crystal & space group & system & theory & ionisation energy [eV] \\
\hline
Sr9Sn3O2(0001) & P-3m1 & terminated by Sr3Sn over O, Sr3Sn and O, from the bulk band edges & HSE06 & 3.45 \\